Relaxed structures from a DFT study of Au on B's site at the B core of the 90° Shockley partial in BAs (F-43m)

They can include metastable forms and reference structures, such as a clean host or a free molecule. Learned potentials proposed many of the starting structures, and made any amorphous part.

The defect in the dipole's cell (As288AuB287, charge +1, net moment 1 μB), relaxed in r2SCAN:
576
Lattice="16.5858 -16.6472 0.0114 18.557 16.6472 -0.0169 0 0 13.5337" pbc="T T T"
As 17.334 -14.204 0.009
B 19.251 -13.5 0.009
As 13.287 -11.442 0.012
As 19.157 -11.426 0.008
B 15.24 -10.738 0.012
B 21.073 -10.703 0.009
As 9.281 -8.684 0.014
As 15.203 -8.655 0.011
As 21.042 -8.648 0.006
B 17.162 -7.966 0.011
As 17.178 -5.89 0.013
As 22.987 -5.914 0.006
B 24.932 -5.257 0.022
B 7.262 -5.191 0.012
B 13.261 -5.174 0.01
B 19.142 -5.203 0.01
As 24.963 -3.207 0.031
As 7.201 -3.106 0.016
As 13.339 -3.086 0.015
As 19.222 -3.129 0.012
B 3.212 -2.438 0.015
B 15.354 -2.413 0.014
B 21.195 -2.45 0.003
As 3.002 -0.344 0.043
As 15.572 -0.339 0.031
B 0.99 0.357 0.011
B 17.558 0.352 0.009
As 17.795 2.424 0.015
As 29.998 2.376 0.011
As 6.513 2.479 0.001
B 25.823 3.012 0.033
B 19.784 3.117 0.009
B 31.939 3.128 0.003
B 14.016 3.186 0.026
As 25.848 5.13 0.014
As 14.086 5.237 0.019
As 19.89 5.191 0.008
B 27.84 5.841 0.001
B 16.027 5.908 0.012
B 21.872 5.871 0.009
B 10.258 5.962 0
As 10.255 7.989 0.002
As 16.056 7.968 0.009
As 21.904 7.956 0.005
B 12.195 8.645 0.02
B 23.874 8.646 0.008
B 17.995 8.66 0.003
As 12.183 10.682 0.034
As 17.975 10.731 -0.001
As 23.858 10.741 0
B 14.105 11.377 -0.004
B 19.912 11.429 -0.003
As 19.833 13.505 -0.006
B 15.94 14.18 -0.013
B 26.904 -2.581 0.108
B 6.781 0.383 0.129
As 12.083 2.571 0.052
B 11.611 0.589 0.343
As 27.211 -0.587 0.409
B 9.983 0.579 1.118
As 29.487 -0.555 1.539
As 10.315 -3.02 1.612
As 9.342 2.555 1.567
As 14.41 -14.213 1.701
B 16.337 -13.5 1.702
As 16.238 -11.428 1.701
As 22.044 -11.394 1.688
B 12.257 -10.784 1.703
B 18.175 -10.731 1.699
As 12.237 -8.673 1.698
As 18.138 -8.659 1.7
As 23.932 -8.641 1.684
B 8.292 -7.975 1.708
B 14.211 -7.968 1.705
B 20.079 -7.961 1.699
B 25.875 -7.996 1.702
As 25.872 -5.97 1.709
As 8.294 -5.853 1.699
As 14.228 -5.874 1.708
As 20.094 -5.897 1.701
B 16.212 -5.194 1.707
B 22.044 -5.218 1.699
B 10.283 -5.135 1.658
As 22.11 -3.152 1.7
As 4.242 -3.109 1.71
As 16.293 -3.114 1.713
B 29.699 -2.58 1.693
B 24.062 -2.491 1.716
B 6.2 -2.372 1.73
B 12.392 -2.353 1.694
B 18.283 -2.427 1.703
As 18.481 -0.354 1.696
As 24.235 -0.409 1.683
B 20.483 0.341 1.67
B 33.229 0.348 1.671
B 14.706 0.368 1.739
As 14.911 2.444 1.717
As 20.744 2.409 1.693
As 3.647 2.455 1.695
B 28.872 2.981 1.699
B 16.871 3.128 1.71
B 22.78 3.073 1.693
B 5.525 3.196 1.675
B 11.191 3.321 1.709
As 28.829 5.117 1.691
As 16.97 5.199 1.704
As 22.858 5.163 1.696
As 11.212 5.323 1.707
B 24.859 5.828 1.715
B 13.149 5.944 1.708
B 18.93 5.891 1.7
B 7.364 5.978 1.653
As 24.878 7.947 1.701
As 13.162 7.979 1.711
As 18.966 7.966 1.696
B 15.092 8.66 1.7
B 20.924 8.659 1.694
As 15.073 10.714 1.697
As 20.908 10.742 1.69
B 16.993 11.419 1.69
B 22.863 11.45 1.69
As 16.916 13.486 1.68
B 18.826 14.199 1.68
As 18.617 16.29 1.678
B 27.803 -5.316 1.757
As 27.797 -3.29 1.798
As 12.744 -0.281 1.794
B 3.966 0.375 1.754
As 26.738 2.312 1.774
As 6.036 -0.269 1.887
B 26.192 0.283 1.937
As 9.881 -0.236 3.089
B 9.412 -2.3 3.305
As 32.271 -0.384 3.329
B 23.301 0.304 3.346
B 30.231 0.311 3.308
B 8.352 3.291 3.266
As 8.333 5.31 3.323
As 17.332 -14.203 3.392
B 19.242 -13.489 3.392
As 13.282 -11.449 3.392
As 19.152 -11.424 3.39
B 15.236 -10.742 3.391
B 21.071 -10.718 3.384
As 9.281 -8.691 3.396
As 15.203 -8.66 3.394
As 21.037 -8.662 3.387
B 11.251 -7.959 3.388
B 17.161 -7.968 3.392
B 22.968 -7.977 3.38
As 17.179 -5.892 3.395
As 22.971 -5.939 3.389
As 11.259 -5.84 3.375
B 24.912 -5.314 3.394
B 13.253 -5.161 3.403
B 19.14 -5.202 3.392
B 7.309 -5.121 3.394
As 24.926 -3.296 3.399
As 30.637 -3.208 3.404
As 13.313 -3.065 3.418
As 19.22 -3.13 3.393
As 7.299 -2.984 3.388
B 3.189 -2.436 3.387
B 15.343 -2.407 3.412
B 21.184 -2.446 3.389
As 21.348 -0.371 3.374
As 2.955 -0.343 3.389
B 0.984 0.357 3.372
B 17.569 0.353 3.416
As 17.804 2.425 3.399
As 23.714 2.361 3.414
As 29.966 2.384 3.371
As 12.04 2.488 3.392
As 6.474 2.562 3.383
B 13.986 3.148 3.404
B 19.794 3.114 3.389
B 31.926 3.118 3.37
As 25.843 5.123 3.432
As 14.069 5.213 3.397
As 19.896 5.193 3.388
B 27.84 5.832 3.393
B 16.016 5.893 3.394
B 21.88 5.875 3.387
B 10.253 5.979 3.386
As 10.252 8.001 3.394
As 16.048 7.956 3.39
As 21.914 7.967 3.383
B 12.195 8.643 3.405
B 17.989 8.654 3.387
B 23.89 8.667 3.386
As 12.188 10.674 3.423
As 17.969 10.725 3.381
As 23.885 10.778 3.379
B 14.1 11.385 3.395
B 19.905 11.424 3.378
As 19.821 13.498 3.37
B 15.933 14.181 3.369
B 26.823 -2.593 3.507
As 15.562 -0.334 3.451
B 11.817 0.4 3.478
B 25.814 3.005 3.476
B 6.932 0.565 3.66
As 26.512 -0.591 3.811
B 8.57 0.561 4.411
As 24.223 -0.565 4.93
As 9.192 2.526 4.938
B 33.206 0.346 5.03
B 7.369 5.961 5.035
As 18.604 16.289 5.034
As 14.391 -14.217 5.08
B 16.324 -13.504 5.082
As 16.23 -11.431 5.084
As 22.036 -11.383 5.082
B 12.282 -10.751 5.086
B 18.167 -10.733 5.082
As 12.253 -8.657 5.079
As 18.131 -8.663 5.084
As 23.936 -8.647 5.069
B 8.289 -7.978 5.086
B 14.221 -7.96 5.086
B 20.071 -7.968 5.078
B 25.872 -7.981 5.092
As 25.872 -5.952 5.099
As 8.29 -5.859 5.08
As 14.237 -5.873 5.089
As 20.084 -5.909 5.083
B 27.807 -5.303 5.125
B 16.218 -5.194 5.089
B 22.029 -5.241 5.08
B 10.273 -5.132 5.071
As 22.079 -3.192 5.081
As 4.213 -3.129 5.07
As 16.303 -3.117 5.094
As 10.291 -3.01 5.054
B 24.02 -2.577 5.076
B 29.659 -2.505 5.084
B 6.148 -2.376 5.059
B 18.291 -2.426 5.089
B 12.34 -2.348 5.133
As 18.493 -0.352 5.1
As 29.479 -0.412 5.051
As 5.784 -0.288 5.092
B 20.473 0.346 5.077
B 3.829 0.37 5.086
As 14.894 2.442 5.101
As 20.732 2.416 5.087
As 3.633 2.461 5.071
B 16.865 3.122 5.089
B 22.749 3.094 5.085
B 28.955 3.085 5.092
B 5.517 3.219 5.074
B 11.131 3.185 5.07
As 11.179 5.243 5.071
As 16.966 5.196 5.085
As 22.848 5.176 5.083
As 28.88 5.171 5.08
B 13.124 5.905 5.087
B 18.929 5.885 5.081
B 24.846 5.851 5.098
As 13.148 7.954 5.092
As 18.963 7.96 5.077
As 24.871 7.957 5.082
B 15.085 8.639 5.08
B 20.921 8.65 5.075
As 15.071 10.693 5.077
As 20.9 10.732 5.068
B 16.988 11.414 5.071
B 22.85 11.436 5.066
As 16.914 13.486 5.062
B 18.824 14.197 5.058
As 27.796 -3.272 5.159
B 14.591 0.373 5.159
As 26.987 2.346 5.163
As 12.52 -0.26 5.263
B 27.529 0.307 5.324
As 8.643 -0.27 6.407
As 7.176 -3.104 6.744
B 9.12 -2.333 6.672
As 21.428 -0.38 6.733
As 32.354 -0.376 6.74
B 23.481 0.304 6.702
B 30.412 0.305 6.712
B 6.69 0.384 6.746
As 23.753 2.37 6.746
As 6.483 2.485 6.747
B 8.342 3.257 6.665
As 8.322 5.286 6.72
As 17.323 -14.205 6.774
B 19.236 -13.492 6.772
As 13.287 -11.443 6.78
As 19.15 -11.42 6.772
B 15.239 -10.738 6.78
B 21.064 -10.691 6.761
As 9.282 -8.686 6.78
As 15.203 -8.656 6.78
As 21.038 -8.641 6.77
B 11.254 -7.967 6.769
B 17.161 -7.966 6.779
B 22.977 -7.963 6.763
As 11.269 -5.859 6.755
As 17.178 -5.89 6.782
As 22.987 -5.915 6.774
B 24.932 -5.257 6.789
B 7.253 -5.19 6.762
B 13.261 -5.175 6.782
B 19.142 -5.203 6.778
As 24.963 -3.207 6.798
As 30.64 -3.224 6.76
As 13.337 -3.087 6.789
As 19.223 -3.129 6.781
B 3.189 -2.44 6.767
B 15.353 -2.414 6.787
B 21.195 -2.45 6.771
As 2.924 -0.349 6.773
As 15.573 -0.34 6.805
B 0.95 0.352 6.762
B 17.559 0.352 6.782
As 17.794 2.423 6.783
As 29.998 2.376 6.779
As 12.072 2.561 6.798
B 25.824 3.011 6.801
B 19.783 3.116 6.777
B 31.939 3.128 6.771
B 14.008 3.181 6.783
As 25.848 5.129 6.781
As 14.08 5.231 6.781
As 19.889 5.19 6.775
B 27.84 5.84 6.768
B 16.023 5.904 6.776
B 21.871 5.87 6.775
B 10.25 5.952 6.757
As 10.251 7.983 6.763
As 16.052 7.963 6.774
As 21.902 7.954 6.77
B 12.191 8.641 6.784
B 23.871 8.644 6.772
B 17.991 8.656 6.768
As 12.182 10.679 6.799
As 17.969 10.726 6.763
As 23.851 10.738 6.76
B 14.103 11.375 6.762
B 19.904 11.423 6.76
As 19.82 13.498 6.752
B 15.939 14.179 6.754
B 26.905 -2.581 6.875
B 11.606 0.576 7.064
As 27.212 -0.587 7.177
B 9.945 0.595 7.721
As 29.489 -0.555 8.307
As 9.345 2.559 8.294
As 22.034 -11.374 8.442
As 23.935 -8.647 8.449
B 10.272 -5.132 8.42
As 10.287 -3.012 8.366
B 6.143 -2.418 8.431
As 5.833 -0.35 8.389
B 20.483 0.34 8.439
B 33.23 0.346 8.444
As 3.634 2.451 8.449
B 5.508 3.217 8.413
B 7.369 5.965 8.415
As 16.916 13.485 8.448
B 18.826 14.197 8.447
As 14.409 -14.215 8.471
B 16.336 -13.502 8.47
As 16.238 -11.43 8.47
B 12.257 -10.784 8.471
B 18.174 -10.732 8.467
As 12.236 -8.673 8.466
As 18.138 -8.66 8.469
B 8.288 -7.973 8.471
B 14.211 -7.969 8.474
B 20.079 -7.962 8.467
B 25.877 -7.998 8.466
As 25.873 -5.971 8.474
As 8.283 -5.851 8.456
As 14.228 -5.874 8.478
As 20.095 -5.898 8.469
B 27.804 -5.317 8.523
B 16.211 -5.194 8.476
B 22.044 -5.22 8.466
As 22.111 -3.153 8.468
As 4.207 -3.143 8.46
As 16.293 -3.114 8.482
B 29.7 -2.581 8.461
B 24.062 -2.492 8.483
B 12.372 -2.351 8.464
B 18.283 -2.427 8.472
As 18.481 -0.354 8.466
As 24.236 -0.409 8.45
As 12.705 -0.275 8.549
B 3.873 0.358 8.451
B 14.684 0.371 8.508
As 26.738 2.312 8.541
As 14.9 2.445 8.479
As 20.744 2.409 8.46
B 28.873 2.981 8.468
B 16.864 3.126 8.475
B 22.78 3.072 8.46
B 11.191 3.324 8.455
As 28.829 5.117 8.459
As 16.965 5.197 8.468
As 22.857 5.162 8.463
As 11.213 5.325 8.463
B 24.858 5.827 8.481
B 13.15 5.944 8.469
B 18.926 5.886 8.465
As 24.874 7.946 8.465
As 13.162 7.979 8.475
As 18.961 7.96 8.462
B 20.917 8.649 8.459
B 15.092 8.66 8.465
As 15.072 10.714 8.463
As 20.895 10.728 8.454
B 16.992 11.418 8.456
B 22.844 11.426 8.452
As 18.616 16.289 8.45
As 27.798 -3.29 8.565
B 26.192 0.283 8.704
As 9.79 -0.26 9.809
B 8.403 3.285 10.035
B 22.971 -7.983 10.147
As 11.253 -5.836 10.139
As 7.256 -3.001 10.135
B 9.368 -2.329 10.075
As 21.35 -0.371 10.141
As 32.277 -0.384 10.103
B 23.302 0.304 10.113
B 30.235 0.31 10.079
B 1 0.352 10.149
As 29.967 2.384 10.14
As 6.482 2.707 10.109
B 31.927 3.117 10.139
As 8.356 5.321 10.091
As 21.909 7.961 10.15
As 17.969 10.724 10.148
As 23.874 10.765 10.141
B 19.905 11.42 10.145
As 19.824 13.496 10.139
B 15.938 14.182 10.138
As 17.336 -14.208 10.161
B 19.248 -13.499 10.158
As 13.283 -11.45 10.16
As 19.154 -11.429 10.158
B 15.238 -10.744 10.16
B 21.074 -10.722 10.153
As 9.278 -8.687 10.162
As 15.203 -8.662 10.161
As 21.039 -8.663 10.156
B 11.248 -7.956 10.153
B 17.162 -7.97 10.16
As 17.18 -5.894 10.163
As 22.972 -5.942 10.156
B 24.913 -5.316 10.16
B 13.248 -5.159 10.169
B 19.141 -5.204 10.16
B 7.292 -5.134 10.152
As 24.927 -3.298 10.166
As 30.64 -3.206 10.172
As 13.304 -3.061 10.183
As 19.221 -3.132 10.16
B 3.197 -2.449 10.155
B 15.336 -2.406 10.178
B 21.185 -2.447 10.156
As 2.979 -0.352 10.158
As 15.548 -0.333 10.217
Au 7.245 0.346 10.249
B 11.791 0.442 10.236
B 17.561 0.353 10.181
As 17.798 2.424 10.165
As 23.714 2.361 10.181
As 12.029 2.515 10.156
B 25.813 3.005 10.243
B 19.79 3.113 10.156
B 13.986 3.153 10.169
As 25.842 5.124 10.199
As 14.069 5.22 10.163
As 19.892 5.191 10.155
B 27.839 5.834 10.159
B 16.017 5.894 10.16
B 21.877 5.871 10.153
B 10.273 5.99 10.151
As 10.259 8.01 10.159
As 16.049 7.958 10.156
B 12.202 8.648 10.172
B 17.99 8.653 10.153
B 23.884 8.659 10.152
As 12.191 10.677 10.189
B 14.104 11.388 10.162
B 26.824 -2.594 10.273
As 26.512 -0.592 10.577
B 8.918 0.629 11.53
As 24.224 -0.566 11.697
As 14.395 -14.218 11.849
As 12.251 -8.656 11.845
As 23.94 -8.648 11.837
B 20.074 -7.972 11.848
As 8.284 -5.854 11.846
B 22.03 -5.242 11.846
B 10.268 -5.133 11.838
As 22.08 -3.193 11.847
As 4.209 -3.148 11.847
As 10.283 -3.014 11.822
B 24.02 -2.578 11.842
As 29.477 -0.411 11.818
B 20.472 0.346 11.841
B 33.22 0.346 11.805
As 3.652 2.453 11.838
As 9.268 2.603 11.76
B 5.538 3.202 11.85
As 28.879 5.172 11.846
As 11.204 5.28 11.846
B 18.928 5.884 11.848
B 7.382 5.956 11.806
As 18.963 7.96 11.845
As 24.869 7.957 11.85
B 15.092 8.648 11.849
B 20.92 8.647 11.843
As 15.076 10.699 11.845
As 20.899 10.728 11.837
B 16.993 11.419 11.84
B 22.851 11.421 11.835
As 16.922 13.49 11.832
B 18.836 14.198 11.831
As 18.63 16.29 11.814
B 16.33 -13.507 11.851
As 16.234 -11.433 11.853
As 22.046 -11.382 11.855
B 12.281 -10.751 11.852
B 18.172 -10.738 11.851
As 18.134 -8.666 11.852
B 8.286 -7.975 11.854
B 14.22 -7.96 11.851
B 25.877 -7.981 11.86
As 25.873 -5.952 11.867
As 14.236 -5.873 11.853
As 20.085 -5.912 11.851
B 27.809 -5.302 11.892
B 16.217 -5.193 11.854
As 27.796 -3.272 11.926
As 16.302 -3.117 11.858
B 29.659 -2.505 11.852
B 6.157 -2.436 11.868
B 18.29 -2.426 11.853
B 12.328 -2.343 11.894
As 18.491 -0.352 11.863
B 3.886 0.365 11.856
B 14.573 0.378 11.921
As 26.987 2.347 11.93
As 14.887 2.445 11.87
As 20.731 2.416 11.852
B 16.861 3.123 11.856
B 22.749 3.095 11.851
B 28.954 3.085 11.859
B 11.184 3.243 11.859
As 16.965 5.197 11.853
As 22.847 5.177 11.85
B 13.142 5.925 11.858
B 24.845 5.851 11.866
As 13.158 7.968 11.86
As 12.481 -0.25 12.034
As 5.812 -0.383 12.067
B 27.528 0.307 12.09
As 8.737 -0.281 13.352
B 11.255 -7.967 13.535
B 22.979 -7.962 13.53
As 11.27 -5.86 13.521
As 30.641 -3.222 13.527
B 9.154 -2.351 13.466
As 21.427 -0.38 13.498
As 32.353 -0.376 13.506
B 23.48 0.304 13.468
B 30.412 0.306 13.477
As 23.753 2.37 13.512
B 8.363 3.274 13.47
As 8.33 5.299 13.503
